Calculations on KFeTe2 (I-4m2) with r2SCAN linear response, Monte Carlo yield a Néel temperature by linear response of 423 K. Calculations on Co1 Mg3 O4 (Pm-3m, No. 221) with r2SCAN+U yield a volume of 9.4 Å³/atom.